Simulation summary

the gas-phase dissociation Ga(CF3)3 → Ga(CF3)2 + CF3 / B2GP-PLYP-D3(BJ)//ωB97X-D3(BJ) (remark: not checked against measurements) / bond dissociation energy D_0 2.91 eV
one Al atom adsorbed on the (111) face of TiN terminated by NH in place of every atom of the next N plane / RPBE (remark: the same calculation in r2SCAN+rVV10 missed its lab check on metal adatoms; an idealized termination) / adatom adsorption energy, E_ads = E(slab+atom) − E(slab) − E(atom) -2.830 eV
ligand-loss step Al(CH3CH(CH2)CH3)Br_ads → AlBr_ads + CH3CH(CH2)CH3_ads on the Al/Sc-terminated Al3Sc(111) slab / harmonic transition-state theory on optB88-vdW//rev-vdW-DF2 (remark: the same calculation in rev-vdW-DF2 missed its lab check on barriers) / log10 of the forward rate coefficient in s⁻¹ at 200 °C 0.1 / log10 of the forward rate coefficient in s⁻¹ at 300 °C 2.3 / log10 of the forward rate coefficient in s⁻¹ at 400 °C 3.8 / log10 of the reverse rate coefficient in s⁻¹ per surface site at 300 °C, for unit coverages of the reacting species 6.5
amorphous 1:3:2 indium-gallium-zinc oxide, Zn atom (neighbours O at 1.92, 1.95, 1.98 and 2.02 Å; nearest metal Zn at 2.88 Å), defect-free quenched configuration #3 / r2SCAN ΔSCF (remark: not checked against measurements; a learned potential made the glass) / Zn 2p core-level binding energy shift relative to the Zn average in the defect-free film -0.05 eV
Al–In pair (neutral atoms, isolated), lowest electronic state found, unrestricted calculation / scalar-relativistic r2SCAN / 2M_S at R = 0.5 Å 0.00 / 2M_S at R = 0.6 Å 0.00 / 2M_S at R = 0.7 Å 0.00 / 2M_S at R = 0.8 Å 2 / 2M_S at R = 0.9 Å 2 / 2M_S at R = 1 Å 2
intermediate in the aqueous oxidation of the Si-Si bond of Si(OH)-Si under the dimer of a nine-atom cage cut from Si(100) and capped with H (a cluster model of silicon) by peracetic acid, 3 further explicit waters, etchant at 1 mol/L, multistep oxidation; at this point: adduct / B3LYP-D4/C-PCM / silicon–silicon separation along the bond to the leaving group 2.400 Å
SiHF2_ad → SiHF_ad + F_ad on IrSi (011) (Si-terminated, axes b < a < c) / optB88-vdW//rev-vdW-DF2 (remark: the same calculation in rev-vdW-DF2 missed its lab check; the saddle has no imaginary mode on a rigid slab; the barrier may be far too high, as the path may not begin at the reactant's lowest pose) / activation energy from the adsorbed reactant 0.31 eV
the gas-phase reaction SiMe3(OH) → SiMe2(OH) + Me / PBE0-D3(BJ) / DH_298 (bond dissociation enthalpy) 376.0 kJ mol⁻¹ / entropy change of the reaction at 298 K and 1 bar 167 J/(mol K)
LaF3(0001) surface, ligand transfer F* + Si(CH3)4 → CH3* + SiF(CH3)3, which hands CH3 to a top La atom (originally bonded to 9 F), lateral cell area of 1.33 nm² / HSE06-D3(BJ)//r2SCAN+rVV10 (remark: r2SCAN+rVV10 missed its lab check on barriers; other bonds change too) / reverse barrier from the adsorbed products 0.35 eV
orthorhombic HfO2(100) film on an amorphous SiO2 substrate, O atom (bonded to 1 Si at 1.62 Å and 1 Hf at 2.02 Å with an angle of 164°; at the interface) in a stack / PBEsol ΔSCF on HSE06 geometries (remark: atoms' shifts narrowly missed their lab check; one small model of the interface) / O 1s core-level shift relative to the mean binding energy inside orthorhombic HfO2 0.33 eV / initial-state part of the O 1s shift (relative to the mean line inside the orthorhombic HfO2) -0.22 eV / final-state (screening) part of the O 1s shift (relative to the mean line inside the orthorhombic HfO2) 0.55 eV
polar orthorhombic (Pca21) Hf0.5Zr0.5O2 with Ti on 6.25% of the cation sites, (111) film, biaxial strain ε = -3%, one quasi-random cation arrangement in a Hf15Zr15Ti2O64 cell / LDA (remark: not checked against measurements) / unit-cell parameter a 5.116 Å / b-axis lattice constant 4.926 Å / c lattice parameter 4.949 Å
Cu(110) + 8.4 Cl/nm² (adsorbed on the bare surface), lateral cell area of 0.72 nm² / rev-vdW-DF2//r2SCAN+rVV10 (remark: r2SCAN+rVV10 missed its lab check on level shifts) / vacuum level relative to the Fermi level 6.10 eV / Δφ vs. the unmodified surface 1.37 eV
Ga2O3 (C2/m, #12), (-111) surface, β-gallia-type structure, axes b < c < a, β = 104°, 16.1 Å slab, relaxed in the 1×1 cell, cut between atomic planes 0.30 Å apart, with O outermost on both sides, for the outermost O atom / r2SCAN / outward relaxation relative to the bulk-terminated position 0.02 Å / magnitude of the lateral shift from the unrelaxed bulk position 0.14 Å / Bader effective charge Q -1.20 e / closest O-Ga contact 1.736 Å
IrO(EtCp) adsorbed on Ir(211) / r2SCAN+rVV10//rev-vdW-DF2 (remark: the same calculation in rev-vdW-DF2 missed its lab check) / energy of formation from Ir(s), CH4(g), H2O(g) and H2(g) 5.78 eV
LaPdTl (P-62m), r2SCAN structure / r2SCAN+SOC + Boltzmann transport with a constant relaxation time (remark: the same calculation in r2SCAN missed its lab check on Hall coefficients for a constant mean free path; so anisotropic that a polycrystal's value can lie far from the mean) / low-field Hall coefficient R0 for H ∥ a at T = 295 K 2.70 ×10⁻¹⁰ m³/C / normal Hall coefficient at 295 K in a weak magnetic field parallel to c (negative for n-type conduction) 17.6 ×10⁻¹⁰ m³/C / ordinary ⟨RH⟩ (295 K, B → 0, orientation average) 7.66 ×10⁻¹⁰ m³/C
gaseous Ni(MeCp)⁻, triplet, anion of: (methylcyclopentadienyl)nickel / ωB97X-D3(BJ) (remark: a ground state's spin is unsure) / shortest centre–ligand Ni–C bond distance 2.262 Å / largest Ni–C separation between centre and ligand 2.289 Å